Relaxed structures from a DFT study of a Mo vacancy near the interface of amorphous SiO2 on monolayer MoS2

They can include metastable forms and reference structures, such as a clean host or a free molecule. Learned potentials proposed many of the starting structures, and made any amorphous part.

A periodic cell (H8Mo15O86S32Si41), relaxed in r2SCAN+rVV10:
182
Lattice="12.6898 0 0 0 10.9897 0 0 0 22.2049" pbc="T T T"
S 2.246 2.639 1.427
S 7.01 0.064 1.518
S 10.193 0.07 1.54
S 5.403 2.808 1.479
S 8.617 2.807 1.528
S 3.926 5.58 1.494
S 7.068 5.565 1.521
S 5.433 8.291 1.542
S 8.621 8.322 1.537
S 3.822 10.958 1.518
S 0.662 0.002 1.555
S 11.814 2.84 1.581
S 10.214 5.558 1.592
S 2.241 8.203 1.645
S 11.778 8.276 1.606
S 0.737 5.508 1.742
Mo 3.784 1.856 3.001
Mo 5.417 4.678 3.019
Mo 0.711 1.855 3.098
Mo 6.997 1.902 3.061
Mo 10.192 1.899 3.104
Mo 8.603 4.626 3.099
Mo 3.886 7.334 3.143
Mo 7.039 7.394 3.078
Mo 10.162 7.398 3.135
Mo 2.25 10.087 3.122
Mo 5.433 10.135 3.082
Mo 8.59 10.147 3.09
Mo 11.752 10.133 3.119
Mo 11.778 4.68 3.18
Mo 0.624 7.342 3.223
S 3.84 0.07 4.624
S 6.997 0.09 4.638
S 2.242 2.805 4.566
S 5.36 2.828 4.567
S 7 5.55 4.623
S 3.861 5.56 4.625
S 5.474 8.313 4.632
S 0.665 0.033 4.667
S 10.155 0.071 4.652
S 8.578 2.796 4.651
S 11.802 2.808 4.655
S 10.123 5.561 4.685
S 2.271 8.266 4.715
S 8.573 8.326 4.667
S 11.711 8.342 4.708
S 0.483 5.644 4.879
H 11.775 6.502 7.012
H 4.74 8.706 6.986
O 11.225 1.291 7.136
O 4.64 9.588 7.354
H 10.853 0.491 7.522
O 11.021 3.903 7.662
O 11.116 6.573 7.72
H 10.314 8.325 7.683
O 9.766 9.127 7.729
O 0.696 2.695 7.915
Si 11.756 2.515 8.045
O 7.252 9.824 7.982
Si 5.718 10.078 8.454
Si 10.899 5.22 8.61
O 5.381 0.644 8.716
Si 8.484 9.056 8.715
O 3.167 2.102 8.858
O 8.092 7.535 9.09
Si 1.613 2.299 9.206
O 9.408 5.282 9.226
O 5.566 3.127 9.422
Si 4.632 1.823 9.509
O 6.687 5.394 9.47
O 11.451 2.208 9.627
O 12.051 5.093 9.739
O 0.986 0.883 9.77
Si 8.111 6.089 9.78
O 5.591 9.251 9.836
O 8.791 9.804 10.113
O 4.12 5.133 10.236
Si 5.6 4.501 10.264
O 1.378 3.436 10.357
O 1.702 6.034 10.426
O 11.253 10.713 10.414
Si 12.202 1.034 10.46
Si 0.638 4.843 10.689
O 3.723 7.644 10.694
Si 3.189 6.178 11.03
Si 4.586 8.932 11.044
Si 9.751 10.672 11.042
O 9.173 1.207 11.125
O 4.48 1.554 11.101
O 3.54 10.146 11.264
O 8.185 6.053 11.4
O 5.928 4.347 11.853
O 12.489 1.444 12.002
O 10.629 5.962 11.986
Si 3.812 0.503 12.126
O 9.213 3.64 12.173
O 0.242 4.961 12.276
O 7.043 2.121 12.396
Si 8.667 2.124 12.363
Si 9.216 5.265 12.355
O 5.502 8.731 12.372
O 0.814 10.055 12.502
O 3.185 5.936 12.643
O 9.777 10.063 12.551
O 2.425 1.134 12.652
O 12.607 7.583 12.737
Si 0.902 0.647 12.881
Si 11.955 6.111 12.896
Si 6.12 3.281 13.046
O 4.825 0.074 13.321
Si 0.765 8.749 13.452
Si 5.831 9.806 13.547
O 7.353 10.315 13.522
O 9.123 1.317 13.715
O 4.72 2.765 13.689
O 2.286 8.207 13.683
Si 8.906 10.685 13.785
O 8.939 5.571 13.908
Si 2.84 6.716 14.02
O 6.937 3.891 14.317
O 0.515 0.855 14.427
O 11.475 5.983 14.444
O 1.653 5.992 14.883
O 4.198 6.809 14.912
O 0.124 9.253 14.87
O 5.58 9.089 14.962
Si 9.969 6.028 15.062
Si 4.122 2.832 15.201
O 2.875 3.825 15.202
O 9.407 10.076 15.177
O 9.38 7.461 15.522
Si 0.339 10.707 15.567
O 3.627 1.383 15.712
Si 4.867 7.943 15.849
Si 6.828 3.66 15.918
Si 1.857 4.802 15.972
O 5.253 3.411 16.22
O 9.988 4.99 16.3
Si 9.297 8.89 16.264
O 7.662 2.338 16.383
O 0.563 3.923 16.446
O 1.696 10.683 16.438
O 11.816 0.193 16.478
O 3.711 8.659 16.73
O 7.43 4.9 16.781
Si 2.736 0.823 16.94
O 5.982 7.376 16.899
O 7.909 9.123 17.096
O 10.574 8.907 17.236
O 2.498 5.424 17.331
Si 8.905 4.897 17.501
O 9.662 1.097 17.567
O 1.946 2.031 17.662
Si 11.219 0.814 17.837
Si 8.419 2.083 17.807
Si 0.668 3.029 17.824
O 3.706 0.07 17.987
Si 6.724 8.39 17.952
Si 3.905 9.456 18.132
O 12.03 2.181 18.173
O 9.012 3.511 18.324
O 9.211 6.135 18.467
O 5.496 9.311 18.536
H 6.82 0.793 18.741
O 0.037 8.501 18.692
Si 11.209 9.074 18.711
O 7.4 1.535 18.934
Si 2.166 5.233 18.925
O 1.028 4.06 19.021
O 11.314 10.679 19.013
O 2.768 8.89 19.129
O 7.462 7.803 19.265
H 3.983 4.067 19.519
O 1.599 6.59 19.559
Si 8.941 7.217 19.64
Si 1.364 8.185 19.587
O 10.165 8.292 19.692
O 3.506 4.866 19.751
O 8.893 6.553 21.108
O 0.959 8.723 21.052
H 8.096 6.084 21.374
H 1.578 8.581 21.779

A periodic cell (H8Mo15O86S32Si41, charge +1, net moment 1 μB), relaxed in r2SCAN+rVV10:
182
Lattice="12.6898 0 0 0 10.9897 0 0 0 22.2049" pbc="T T T"
S 7.162 0.018 1.552
S 10.34 0.016 1.552
S 2.4 2.708 1.551
S 5.563 2.759 1.55
S 8.757 2.754 1.553
S 11.947 2.773 1.567
S 0.802 5.505 1.628
S 4.058 5.498 1.582
S 7.198 5.511 1.565
S 10.326 5.519 1.575
S 5.581 8.246 1.577
S 11.918 8.248 1.593
S 8.759 8.272 1.551
S 0.83 10.959 1.562
S 3.974 10.955 1.553
S 2.416 8.176 1.655
Mo 0.84 1.81 3.108
Mo 3.978 1.809 3.098
Mo 7.161 1.85 3.11
Mo 10.344 1.848 3.115
Mo 5.586 4.621 3.099
Mo 8.757 4.577 3.122
Mo 11.915 4.635 3.134
Mo 7.19 7.35 3.111
Mo 10.315 7.352 3.132
Mo 2.407 10.059 3.147
Mo 5.584 10.095 3.117
Mo 8.747 10.091 3.111
Mo 11.913 10.095 3.125
Mo 0.774 7.301 3.186
Mo 4.045 7.292 3.186
S 2.412 2.836 4.549
S 0.821 0.005 4.692
S 3.991 0.011 4.681
S 7.166 0.027 4.674
S 10.319 0.017 4.665
S 8.754 2.748 4.683
S 5.553 2.768 4.655
S 11.95 2.776 4.652
S 4.062 5.533 4.711
S 7.18 5.513 4.672
S 10.302 5.516 4.683
S 2.408 8.216 4.721
S 5.633 8.277 4.677
S 8.741 8.272 4.685
S 11.878 8.285 4.702
S 0.689 5.555 4.773
O 11.154 1.37 7.118
H 11.941 6.763 7.397
H 4.498 8.526 7.362
O 4.574 9.484 7.385
H 10.773 0.585 7.526
O 10.978 3.974 7.652
H 10.226 8.336 7.701
O 9.668 9.134 7.697
O 11.062 6.654 7.777
O 0.64 2.747 7.899
Si 11.701 2.581 8.046
O 7.176 9.85 7.971
Si 5.643 10.085 8.456
O 5.276 0.657 8.613
Si 10.842 5.27 8.633
Si 8.404 9.079 8.712
O 3.103 2.143 8.823
O 8.002 7.559 9.088
Si 1.555 2.338 9.195
O 9.336 5.318 9.2
O 5.519 3.118 9.405
Si 4.566 1.825 9.469
O 6.622 5.401 9.459
O 11.394 2.254 9.617
O 0.92 0.92 9.74
O 12.009 5.132 9.737
Si 8.036 6.111 9.779
O 5.55 9.324 9.871
O 8.736 9.828 10.098
O 4.054 5.106 10.22
O 1.324 3.468 10.35
Si 5.543 4.492 10.253
Si 12.142 1.069 10.448
O 1.661 6.064 10.414
O 11.191 10.751 10.387
O 3.735 7.627 10.635
Si 0.595 4.877 10.694
O 4.416 1.508 11.046
Si 3.155 6.184 11.012
Si 9.694 10.697 11.032
O 9.114 1.23 11.115
Si 4.538 8.934 11.059
O 3.455 10.112 11.285
O 8.125 6.068 11.394
O 5.875 4.35 11.838
O 12.437 1.473 11.987
O 10.57 5.965 11.979
Si 3.747 0.492 12.108
O 9.144 3.656 12.171
O 0.196 4.993 12.274
O 6.982 2.127 12.394
Si 8.606 2.137 12.362
Si 9.154 5.279 12.356
O 5.445 8.726 12.387
O 0.738 10.078 12.487
O 9.727 10.082 12.536
O 2.368 1.144 12.63
O 3.149 5.968 12.625
O 12.531 7.608 12.727
Si 0.842 0.668 12.87
Si 11.893 6.132 12.894
Si 6.064 3.291 13.04
O 4.778 0.088 13.295
Si 0.697 8.772 13.438
Si 5.778 9.821 13.548
O 7.304 10.318 13.518
O 9.068 1.328 13.709
O 4.659 2.779 13.674
O 2.221 8.229 13.656
Si 8.856 10.695 13.778
O 8.879 5.594 13.906
Si 2.785 6.743 14.002
O 6.879 3.909 14.308
O 0.459 0.877 14.415
O 11.416 5.997 14.441
O 1.595 6.01 14.853
O 4.137 6.84 14.902
O 0.066 9.275 14.861
O 5.514 9.125 14.971
Si 9.912 6.043 15.062
Si 4.06 2.849 15.186
O 2.806 3.834 15.177
O 9.365 10.086 15.168
O 9.331 7.475 15.531
Si 0.284 10.728 15.557
O 3.577 1.399 15.703
Si 4.805 7.968 15.846
Si 6.761 3.685 15.91
Si 1.794 4.82 15.942
O 5.184 3.444 16.205
O 9.928 5.002 16.299
Si 9.25 8.907 16.264
O 7.588 2.36 16.38
O 0.5 3.949 16.429
O 1.644 10.7 16.425
O 11.767 0.212 16.477
O 3.648 8.673 16.735
O 7.366 4.923 16.776
Si 2.679 0.843 16.927
O 5.925 7.401 16.894
O 7.862 9.143 17.096
O 10.525 8.924 17.244
O 2.443 5.449 17.297
O 9.605 1.128 17.546
Si 8.842 4.914 17.495
O 1.885 2.053 17.642
Si 11.16 0.845 17.825
Si 8.355 2.101 17.797
Si 0.61 3.055 17.805
Si 6.669 8.415 17.943
O 3.644 0.094 17.984
Si 3.851 9.482 18.127
O 11.972 2.21 18.167
O 8.937 3.53 18.327
O 9.153 6.148 18.47
O 5.443 9.339 18.53
H 6.745 0.816 18.707
Si 11.143 9.11 18.722
O 12.661 8.538 18.754
O 7.345 1.534 18.927
Si 2.115 5.259 18.889
O 0.98 4.086 19.002
O 11.243 10.716 19.013
O 2.721 8.915 19.14
H 4.039 4.219 19.325
O 7.401 7.822 19.261
O 1.544 6.606 19.543
Si 8.882 7.241 19.629
Si 1.323 8.203 19.594
O 3.467 4.891 19.703
O 10.094 8.328 19.704
O 8.833 6.571 21.105
O 0.985 8.708 21.1
H 8.122 5.942 21.257
H 1.717 8.663 21.724

A periodic cell (H8Mo15O86S32Si41, charge +1, net moment 1 μB), relaxed in r2SCAN+rVV10:
182
Lattice="12.6898 0 0 0 10.9897 0 0 0 22.2049" pbc="T T T"
S 2.493 2.588 1.521
S 5.661 2.673 1.499
S 8.842 2.689 1.526
S 7.242 5.434 1.492
S 10.389 5.452 1.534
S 2.467 8.162 1.534
S 5.649 8.189 1.498
S 8.795 8.203 1.53
S 11.941 8.205 1.532
S 0.879 10.912 1.534
S 4.066 10.875 1.521
S 7.236 10.937 1.516
S 10.393 10.957 1.518
S 12.04 2.727 1.563
S 0.817 5.497 1.56
S 3.801 5.283 1.975
Mo 4.058 1.719 3.05
Mo 0.932 1.735 3.115
Mo 7.24 1.769 3.08
Mo 10.424 1.791 3.09
Mo 5.769 4.465 3.074
Mo 8.813 4.523 3.08
Mo 11.971 4.586 3.113
Mo 0.82 7.28 3.097
Mo 7.203 7.252 3.07
Mo 10.365 7.283 3.089
Mo 4.079 7.387 3.093
Mo 2.462 9.986 3.094
Mo 5.666 10.008 3.084
Mo 8.806 10.03 3.082
Mo 11.957 10.029 3.081
S 3.701 5.211 4.049
S 2.47 2.574 4.642
S 5.638 2.672 4.638
S 8.834 2.691 4.645
S 12.025 2.725 4.635
S 10.356 5.459 4.648
S 8.78 8.193 4.635
S 4.064 10.917 4.632
S 10.384 10.945 4.635
S 7.233 5.439 4.658
S 0.748 5.536 4.707
S 2.457 8.165 4.667
S 5.664 8.184 4.655
S 11.933 8.219 4.651
S 0.867 10.892 4.651
S 7.235 10.942 4.651
O 11.11 1.386 7.127
H 11.876 6.748 7.326
H 4.453 8.536 7.414
O 4.568 9.489 7.385
H 10.756 0.585 7.529
O 10.953 3.984 7.664
H 10.197 8.347 7.698
O 9.642 9.147 7.703
O 11.023 6.661 7.766
O 0.612 2.752 7.912
O 7.157 9.877 7.991
Si 11.672 2.588 8.055
Si 5.621 10.102 8.466
O 5.248 0.673 8.627
Si 10.815 5.284 8.635
Si 8.383 9.095 8.722
O 3.079 2.164 8.847
O 7.973 7.576 9.094
Si 1.528 2.353 9.208
O 9.312 5.335 9.212
O 5.496 3.135 9.429
Si 4.542 1.841 9.487
O 6.595 5.417 9.478
O 11.37 2.267 9.63
O 11.984 5.16 9.742
O 0.899 0.936 9.761
Si 8.012 6.129 9.789
O 5.517 9.335 9.878
O 8.721 9.835 10.112
Si 5.522 4.507 10.279
O 4.032 5.12 10.253
O 1.293 3.488 10.358
O 1.64 6.082 10.429
O 11.171 10.767 10.406
Si 12.12 1.086 10.464
Si 0.567 4.898 10.7
O 3.713 7.639 10.665
Si 3.129 6.198 11.039
Si 9.673 10.712 11.046
O 9.087 1.243 11.127
O 4.401 1.521 11.065
Si 4.516 8.95 11.075
O 3.433 10.127 11.306
O 8.102 6.09 11.403
O 5.857 4.367 11.865
O 12.413 1.491 12.005
O 10.547 5.99 11.989
Si 3.725 0.508 12.125
O 9.12 3.676 12.177
O 0.171 5.015 12.282
O 6.958 2.142 12.412
Si 8.583 2.156 12.371
Si 9.131 5.3 12.363
O 5.431 8.75 12.399
O 0.722 10.098 12.51
O 2.348 1.168 12.64
O 9.707 10.101 12.551
O 3.113 5.983 12.653
O 12.514 7.632 12.749
Si 0.824 0.69 12.886
Si 11.871 6.156 12.902
Si 6.044 3.306 13.065
O 4.753 0.106 13.318
Si 0.679 8.795 13.463
O 7.284 10.348 13.528
Si 5.761 9.843 13.561
O 9.052 1.351 13.719
O 4.635 2.809 13.706
O 2.201 8.249 13.685
Si 8.837 10.719 13.79
O 8.855 5.614 13.913
Si 2.764 6.763 14.031
O 6.87 3.909 14.334
O 0.452 0.903 14.434
O 11.396 6.017 14.449
O 1.582 6.04 14.902
O 4.125 6.86 14.92
O 0.051 9.305 14.885
O 5.511 9.141 14.984
Si 9.891 6.061 15.067
Si 4.05 2.871 15.224
O 9.34 10.108 15.182
O 2.831 3.897 15.263
O 9.311 7.492 15.543
Si 0.26 10.761 15.577
O 3.528 1.426 15.718
Si 6.768 3.677 15.935
Si 4.798 7.988 15.86
Si 1.789 4.867 16.007
O 5.199 3.41 16.246
O 9.913 5.013 16.298
Si 9.232 8.926 16.273
O 7.62 2.367 16.405
O 11.728 0.256 16.477
O 0.504 3.973 16.479
O 1.601 10.74 16.477
O 3.64 8.7 16.743
O 7.356 4.926 16.797
O 5.913 7.419 16.913
Si 2.656 0.872 16.961
O 7.85 9.16 17.116
O 10.516 8.949 17.242
O 2.397 5.518 17.374
Si 8.837 4.93 17.502
O 9.596 1.125 17.641
O 1.889 2.085 17.705
Si 8.357 2.125 17.841
Si 11.162 0.856 17.857
Si 0.606 3.079 17.855
O 3.638 0.116 17.998
Si 6.658 8.431 17.964
Si 3.839 9.502 18.137
O 11.974 2.22 18.204
O 8.949 3.558 18.351
O 9.147 6.18 18.456
O 5.427 9.349 18.552
O 12.666 8.511 18.723
Si 11.154 9.106 18.712
H 6.722 0.874 18.754
O 7.318 1.598 18.964
Si 2.084 5.292 18.965
O 11.297 10.707 19.024
O 0.953 4.113 19.057
O 2.692 8.945 19.137
O 7.399 7.841 19.281
H 3.992 4.216 19.388
Si 8.884 7.257 19.63
Si 1.312 8.222 19.619
O 1.528 6.629 19.664
O 10.099 8.343 19.703
O 3.441 4.907 19.765
O 8.86 6.563 21.093
O 1.005 8.723 21.138
H 8.208 5.87 21.225
H 1.04 9.671 21.294

A periodic cell (H8Mo15O86S32Si41, charge +2), relaxed in r2SCAN+rVV10:
182
Lattice="12.6898 0 0 0 10.9897 0 0 0 22.2049" pbc="T T T"
S 11.968 2.72 1.443
S 2.418 2.579 1.456
S 5.607 2.73 1.513
S 8.793 2.717 1.498
S 7.253 5.468 1.518
S 10.364 5.478 1.477
S 5.643 8.177 1.526
S 8.829 8.219 1.516
S 11.967 8.215 1.506
S 0.869 10.868 1.505
S 4.05 10.923 1.489
S 7.232 10.968 1.492
S 10.391 10.951 1.491
S 4.121 5.439 1.586
S 2.498 8.16 1.559
S 1.161 5.34 2.024
Mo 0.905 1.75 2.968
Mo 10.399 1.793 3.042
Mo 11.835 4.51 3.042
Mo 5.656 10.05 3.049
Mo 4.033 1.747 3.071
Mo 7.216 1.809 3.058
Mo 8.815 4.54 3.072
Mo 5.669 4.582 3.062
Mo 7.256 7.299 3.071
Mo 10.422 7.279 3.076
Mo 0.845 7.443 3.092
Mo 2.487 10.011 3.083
Mo 8.816 10.05 3.061
Mo 11.955 10.042 3.079
Mo 4.126 7.288 3.186
S 1.12 5.287 4.121
S 2.515 2.664 4.555
S 5.614 2.725 4.615
S 8.812 2.699 4.621
S 12.007 2.715 4.567
S 7.248 5.471 4.646
S 10.386 5.458 4.647
S 8.826 8.219 4.626
S 5.726 8.271 4.643
S 4.08 10.931 4.623
S 0.887 10.982 4.611
S 7.23 10.976 4.618
S 10.375 10.973 4.622
S 4.148 5.561 4.689
S 2.461 8.216 4.698
S 11.952 8.236 4.673
O 11.142 1.46 7.068
O 4.548 9.478 7.353
H 10.732 0.69 7.479
H 4.343 8.548 7.488
O 9.596 9.096 7.637
O 10.987 4.045 7.651
H 10.161 8.304 7.681
O 0.635 2.794 7.904
O 11.14 6.721 7.886
O 7.131 9.851 7.948
Si 11.695 2.639 8.045
H 12.014 7.075 8.086
Si 5.602 10.092 8.444
O 5.246 0.667 8.6
Si 10.838 5.305 8.682
Si 8.358 9.079 8.693
O 3.087 2.159 8.83
O 7.961 7.566 9.096
Si 1.54 2.353 9.204
O 9.311 5.334 9.185
O 5.505 3.122 9.426
Si 4.549 1.831 9.479
O 6.601 5.402 9.483
O 11.368 2.27 9.597
O 0.888 0.931 9.712
O 11.991 5.129 9.79
Si 8.012 6.12 9.794
O 5.496 9.317 9.846
O 8.718 9.852 10.054
Si 5.529 4.49 10.287
O 4.037 5.101 10.254
Si 12.115 1.08 10.433
O 1.303 3.461 10.376
O 1.643 6.057 10.434
O 11.16 10.767 10.36
O 3.708 7.624 10.65
Si 0.584 4.869 10.741
Si 3.137 6.182 11.042
Si 9.664 10.711 11.013
O 9.082 1.241 11.107
O 4.4 1.501 11.051
Si 4.511 8.936 11.062
O 3.428 10.112 11.292
O 8.125 6.078 11.404
O 5.865 4.353 11.87
O 12.415 1.473 11.973
O 10.566 5.962 12.003
Si 3.723 0.492 12.116
O 9.124 3.66 12.175
O 0.191 4.991 12.317
O 6.961 2.128 12.419
Si 8.585 2.141 12.367
Si 9.144 5.281 12.372
O 5.439 8.742 12.375
O 0.716 10.08 12.496
O 9.698 10.08 12.509
O 2.342 1.151 12.622
O 3.121 5.973 12.653
O 12.522 7.61 12.754
Si 0.818 0.673 12.868
Si 11.883 6.136 12.926
Si 6.05 3.293 13.075
O 4.753 0.091 13.304
Si 0.683 8.782 13.46
Si 5.766 9.83 13.545
O 7.289 10.332 13.513
O 9.067 1.324 13.702
O 4.638 2.801 13.713
O 2.207 8.24 13.681
Si 8.845 10.693 13.765
O 8.866 5.594 13.922
Si 2.768 6.754 14.031
O 6.877 3.896 14.343
O 0.44 0.892 14.413
O 11.403 6.004 14.469
O 1.582 6.031 14.898
O 4.128 6.844 14.92
O 0.053 9.296 14.88
O 5.515 9.124 14.965
Si 9.896 6.039 15.082
Si 4.055 2.864 15.233
O 9.361 10.073 15.15
O 2.838 3.894 15.28
O 9.31 7.465 15.563
Si 0.258 10.757 15.565
O 3.533 1.418 15.725
Si 4.805 7.978 15.85
Si 6.774 3.663 15.944
Si 1.787 4.863 16.009
O 5.204 3.4 16.256
O 9.919 4.99 16.313
Si 9.24 8.913 16.263
O 7.624 2.352 16.414
O 11.728 0.249 16.472
O 0.504 3.966 16.483
O 1.598 10.739 16.465
O 3.647 8.694 16.732
O 7.362 4.91 16.812
O 5.923 7.416 16.904
Si 2.654 0.864 16.961
O 7.858 9.165 17.102
O 10.52 8.938 17.243
O 2.38 5.53 17.379
Si 8.843 4.907 17.515
O 9.598 1.104 17.653
O 1.889 2.076 17.71
Si 8.358 2.104 17.848
Si 11.167 0.844 17.854
Si 0.606 3.069 17.855
Si 6.667 8.434 17.948
O 3.623 0.1 18.007
Si 3.845 9.489 18.128
O 11.975 2.21 18.21
O 8.951 3.535 18.367
O 9.158 6.15 18.481
O 5.434 9.345 18.545
H 6.696 0.876 18.734
O 12.674 8.491 18.744
Si 11.162 9.094 18.708
O 7.32 1.569 18.971
Si 2.086 5.278 18.965
O 11.315 10.693 19.024
O 0.951 4.104 19.064
O 2.706 8.908 19.132
H 4.034 4.254 19.312
O 7.413 7.846 19.266
Si 8.889 7.254 19.622
Si 1.327 8.196 19.621
O 3.449 4.879 19.749
O 1.534 6.602 19.707
O 10.112 8.332 19.711
O 8.833 6.569 21.101
O 1.035 8.726 21.149
H 8.211 5.838 21.163
H 0.911 9.678 21.209

A periodic cell (H8Mo15O86S32Si41, charge +3, net moment 1 μB), relaxed in r2SCAN+rVV10:
182
Lattice="12.6898 0 0 0 10.9897 0 0 0 22.2049" pbc="T T T"
S 0.877 0.012 1.533
S 4.03 0.018 1.538
S 7.198 0.045 1.545
S 10.38 0.039 1.527
S 8.79 2.772 1.538
S 11.991 2.79 1.527
S 7.21 5.526 1.548
S 10.364 5.537 1.522
S 0.85 5.552 1.544
S 2.468 8.246 1.549
S 5.634 8.286 1.544
S 8.793 8.288 1.529
S 11.95 8.283 1.522
S 2.451 2.779 1.588
S 5.596 2.794 1.562
S 4.037 5.531 1.605
Mo 0.885 1.839 3.091
Mo 4.016 1.835 3.111
Mo 7.204 1.871 3.106
Mo 10.392 1.869 3.088
Mo 5.633 4.636 3.122
Mo 8.802 4.599 3.095
Mo 11.958 4.646 3.071
Mo 0.836 7.367 3.081
Mo 4.073 7.356 3.118
Mo 7.226 7.364 3.089
Mo 10.371 7.364 3.085
Mo 2.454 10.088 3.102
Mo 5.621 10.117 3.108
Mo 8.793 10.112 3.091
Mo 11.962 10.111 3.087
S 10.379 0.036 4.631
S 2.449 2.764 4.631
S 11.993 2.807 4.619
S 0.868 5.533 4.586
S 10.381 5.536 4.646
S 8.797 8.281 4.645
S 11.95 8.283 4.649
S 0.864 0.02 4.659
S 4.027 0.018 4.672
S 7.211 0.04 4.661
S 5.604 2.785 4.668
S 8.809 2.773 4.659
S 4.062 5.536 4.654
S 7.237 5.538 4.663
S 2.446 8.249 4.66
S 5.655 8.284 4.66
O 11.153 1.446 7.053
O 4.536 9.463 7.317
H 10.768 0.673 7.481
O 10.997 4.029 7.64
H 4.161 8.613 7.568
O 9.578 9.045 7.592
H 10.162 8.267 7.672
O 0.65 2.769 7.892
O 11.154 6.704 7.894
O 7.116 9.806 7.905
Si 11.709 2.627 8.037
H 12.031 7.05 8.096
Si 5.595 10.061 8.422
O 5.265 0.641 8.596
Si 10.846 5.284 8.681
Si 8.348 9.048 8.663
O 3.096 2.122 8.82
O 7.964 7.543 9.097
Si 1.549 2.322 9.197
O 9.317 5.313 9.177
O 5.509 3.1 9.408
Si 4.56 1.805 9.473
O 6.61 5.376 9.478
O 11.377 2.245 9.582
O 0.892 0.899 9.693
O 11.993 5.09 9.79
Si 8.02 6.095 9.794
O 5.477 9.265 9.807
O 8.714 9.854 10.002
Si 5.535 4.466 10.276
O 4.046 5.081 10.254
O 11.158 10.745 10.335
Si 12.122 1.051 10.418
O 1.308 3.425 10.371
O 1.645 6.019 10.432
O 3.688 7.602 10.649
Si 0.588 4.832 10.742
O 4.416 1.485 11.047
Si 3.136 6.153 11.043
Si 4.506 8.908 11.045
Si 9.66 10.692 10.981
O 9.079 1.223 11.088
O 3.437 10.099 11.266
O 8.133 6.05 11.403
O 5.878 4.311 11.858
O 12.417 1.437 11.959
O 10.574 5.938 12.005
Si 3.728 0.47 12.104
O 9.131 3.635 12.168
O 0.194 4.953 12.318
O 5.445 8.722 12.349
O 6.97 2.101 12.439
Si 8.597 2.118 12.354
Si 9.154 5.257 12.373
O 0.727 10.048 12.487
O 9.686 10.049 12.472
O 2.346 1.129 12.606
O 3.126 5.94 12.653
O 12.537 7.576 12.754
Si 0.824 0.642 12.856
Si 11.893 6.104 12.929
Si 6.048 3.272 13.08
O 4.753 0.065 13.295
Si 0.696 8.752 13.455
Si 5.765 9.8 13.53
O 7.288 10.306 13.497
O 9.073 1.287 13.685
O 4.639 2.779 13.718
O 2.221 8.213 13.675
Si 8.846 10.65 13.742
O 8.877 5.555 13.926
Si 2.775 6.725 14.03
O 6.877 3.881 14.344
O 0.448 0.865 14.402
O 11.411 5.973 14.472
O 1.588 6.008 14.9
O 4.135 6.81 14.919
O 5.52 9.089 14.946
O 0.064 9.268 14.872
Si 9.905 6.005 15.087
O 9.372 10.03 15.121
Si 4.057 2.841 15.239
O 2.845 3.874 15.296
O 9.31 7.428 15.568
Si 0.267 10.729 15.554
O 3.541 1.395 15.734
Si 4.812 7.949 15.842
Si 6.778 3.646 15.946
Si 1.79 4.847 16.018
Si 9.242 8.885 16.249
O 5.211 3.378 16.26
O 9.928 4.964 16.326
O 7.621 2.322 16.405
O 11.735 0.221 16.46
O 0.508 3.945 16.486
O 1.603 10.716 16.46
O 3.658 8.673 16.723
O 7.372 4.883 16.819
O 5.933 7.393 16.896
Si 2.656 0.839 16.967
O 7.862 9.15 17.085
O 10.522 8.914 17.231
O 2.377 5.513 17.39
Si 8.852 4.873 17.527
O 9.602 1.068 17.633
O 1.889 2.051 17.714
Si 11.175 0.818 17.841
Si 8.363 2.065 17.837
Si 0.607 3.046 17.857
Si 6.675 8.415 17.936
O 3.62 0.071 18.014
Si 3.852 9.46 18.123
O 11.972 2.186 18.203
O 8.95 3.492 18.367
O 9.164 6.097 18.518
O 5.443 9.324 18.538
H 6.711 0.812 18.71
O 12.682 8.472 18.727
Si 11.168 9.068 18.693
O 7.32 1.517 18.95
Si 2.079 5.257 18.976
O 11.318 10.668 19.015
O 0.946 4.079 19.069
O 2.718 8.866 19.127
H 4.041 4.258 19.305
O 7.429 7.83 19.252
Si 8.897 7.235 19.625
Si 1.329 8.174 19.613
O 1.527 6.58 19.723
O 10.123 8.309 19.705
O 3.441 4.854 19.762
H 8.291 5.774 21.141
O 8.826 6.574 21.121
O 1.022 8.734 21.132
H 0.771 9.663 21.137
